DFT results

| compound | space group | system | method | result |
|---|---|---|---|---|
| SrBe2B | Cmmm | - | r2SCAN+rVV10 | mean atomic volume 16.1 Å³ per atom |
| monoclinic La2Bi4O9 | #5 | - | DFT (r2SCAN) | B_0 78 GPa |
| orthorhombic Sb2TeSe2 | #62 | carriers: electrons | hybrid DFT (HSE06) | minimum vertical separation between the two lowest conduction bands near the CBM (HSE06, up to 5 eV) 0.00 eV; limited electron m*_DOS (HSE06) 0.68 m_e |
| cubic Y3MgN | #221 | (211) surface | DFT (r2SCAN) | work function 2.96 eV |